[r²SCAN] Ag₆CuF₈ (C2/m, no. 12): electron density of states mass = 0.35 m_e, effective density of conduction states at 300 K = 5.1e+18 per cm³, distance to the next conduction band of its spin = 0.78 eV, distance to the conduction bottom of the other spin = 0.04 eV, hole mass = 15 m_e, hole density of states mass = 12 m_e
[HSE06] K3NdSm2Te6 (C2/m) (remark: 4f levels left out): theoretical least direct gap = 2.46 eV, theoretical band gap with spin-orbit coupling = 1.56 eV, theoretical least direct gap with spin-orbit coupling = 2.34 eV
[r²SCAN shifted to the HSE06 gap with spin–orbit coupling] double perovskite cesium sodium bismuth chloride: onset of direct absorption at 10 per μm = 4.03 eV, direct absorption at 589 nm = 0.00 per μm, efficiency of an ideal solar cell 0.5 μm thick by direct absorption = 0.0 %
[r²SCAN+rVV10] Bi3PoCl7 (P3m1): theoretical least direct gap with spin-orbit coupling = 1.56 eV
[r²SCAN] Y₂IrPtIn₄ (Amm2, no. 38): mean Bader charge (Y) = 1.71 e, mean Bader charge (Ir) = -1.77 e, mean Bader charge (Pt) = -1.74 e, mean Bader charge (In) = 0.02 e
[r²SCAN] Sc₄Ir₂In₅ (P2/m, no. 10): unscreened plasma energy of free electrons = 3.97 eV, least unscreened plasma energy over polarisations = 2.83 eV, lowest plasmon = 12.55 eV, plasmonic quality −ε1/ε2 at 633 nm = 0.23, sunlight absorbed by an opaque piece = 38 %, daylight through a 10 nm film = 27 %
[r²SCAN] LaTiNbO6 (Pna21): electron effective mass = 2.80 electron masses
[r²SCAN] Pd₄Cu₂Zn (P1, no. 1): formation energy = -0.21 eV per atom